DFT results

Q: What does DFT-PBEsol give for rhombohedral GaAlP2(11-20) surface (space group R3m, #160) (film 7.7 angstroms in thickness)?
A: The mean distance to the nearest neighbour is 2.332 Å, the distance between the film's outermost nuclei is 6.236 Å and the shortest distance between two atoms is 2.320 Å.

Q: What does DFT (r2SCAN) give for cubic SrSi2(001) surface (film 8.2 angstroms in thickness)?
A: The mean distance to the nearest neighbour is 2.596 Å, the distance between the film's outermost nuclei is 6.893 Å and the shortest distance between two atoms is 2.309 Å.